Mn1 O2 Rb1 (space group #122) by r2SCAN+U => formation energy per atom -1.8 eV atom⁻¹
Ge2 Ho3 Pb1 Pt3 (space group #189) by GGA-PBE => formation energy per atom -0.9 eV atom⁻¹
K2 Li1 Rh1 (space group #225) by r²SCAN => formation energy per atom 0.7 eV atom⁻¹
Hg (space group #191), non-spin-polarized by r²SCAN => formation energy per atom 0.0 eV atom⁻¹